Calculated properties

## ordered CdS0.2Te0.8 in R3m
r2SCAN results
calculated band gap: 0.72 eV

## IrCo, slab cut parallel to the (010) plane, about 8 Å thick ({0001} on the underlying hexagonal axes)
PBEsol+DMFT results
calculated band gap: 0.00 eV

## ScNb2B6 in P6/mmm
HSE06 results
calculated band gap: 0.00 eV

## InBiSe2 in R3m, (11-20) surface, 4.2 Å film
optB86b-vdW results
calculated band gap: 1.59 eV

## YTlSeTe(11-20) surface in P-6m2, 10.5 Å film
WC results
calculated band gap: 1.38 eV

## PdCo3SiGe3(010) surface in Cm, 8.9 Å film
HSE06 results
calculated band gap: 0.00 eV

## Zn6Se4TeS in C222
HSE06 results
calculated band gap: 2.39 eV

## Ge4S2SeTe(11-20) surface in R3m, 9.8 Å film
HSE06 results
calculated band gap: 1.25 eV

## CsRbPdSe2(010) surface in Imm2, 19.0 Å film
PBEsol results
calculated band gap: 0.33 eV

## V2WMo2(10-11) surface in R-3m, 7.2 Å film
PBEsol results
calculated band gap: 0.00 eV

## CoAg2Cu3 in P-3m1
HSE06 results
calculated band gap: 0.00 eV

## Nb3GaC in Cmcm
PBEsol results
calculated band gap: 0.00 eV

## Pt2Au in I4/mmm
BEEF-vdW results
calculated band gap: 0.00 eV

## MgBeSnPbAs4 in I-4
GW (G0W0 from r²SCAN) results
calculated band gap: 0.84 eV

## Zr2GaN(11-20) surface in R3m, 4.8 Å film
HISS results
calculated band gap: 0.00 eV

## CaBi(10-10) surface in P6_3/mmc, 4.2 Å film
HSE06 results
remark: doubtful
calculated band gap: 0.50 eV

## SrZn2F6(11-20) surface in P-31m, 5.3 Å film
HSE06 results
calculated band gap: 6.97 eV

## TaRu5(10-10) surface in P-62m, 16.4 Å film
r2SCAN results
calculated band gap: 0.00 eV

## SnGe4Se2Te3(11-20) surface in R3m, 6.2 Å film
MS-PBEl results
remark: doubtful: the cell's symmetry or starting geometry may have kept it from a lower structure
calculated band gap: 0.70 eV

## HfZr2C3(110) surface in I4/mmm, 9.3 Å film
HSE06 results
calculated band gap: 0.00 eV

## RuPdGa2 in P4/mmm, (110) surface, 4.3 Å film
HSE06 results
calculated band gap: 0.00 eV

## CaY2GaO in P4/mmm
optB88-vdW results
calculated band gap: 0.00 eV

## Ti2NbGe6, slab cut parallel to the (001) plane, about 14 Å thick ({0001} on the underlying hexagonal axes), with Mo for the outermost Ti
PBEsol results
calculated band gap: 0.00 eV

## In2Sn7 in P-31m, (10-10) surface, 9.9 Å film
PBEsol results
calculated band gap: 0.00 eV

## NbAsTe in C2/m
LDA results
calculated band gap: 0.00 eV

## Pt3Ga, (101) film, about 9 Å thick, with Co for the outermost Pt
HSE06 results
calculated band gap: 0.00 eV

## NiTe in R3m
PBEsol+DMFT results
calculated band gap: 0.00 eV

## Hf6Si2P in P-62m
PBEsol results
calculated band gap: 0.00 eV

## monoclinic lanthanum tantalate(001) surface, 11.5 Å film
HSE06 results
calculated band gap: 5.42 eV

## NbW, slab cut parallel to the (111) plane, about 7 Å thick, with Mo for the outermost Nb
r2SCAN results
calculated band gap: 0.00 eV

## In3AlAs2Sb2(11-20) surface in P3m1, 10.9 Å film
HISS+SOC results
calculated band gap: 1.43 eV

## MgZn4S3Te2 in R3m
LDA results
calculated band gap: 0.29 eV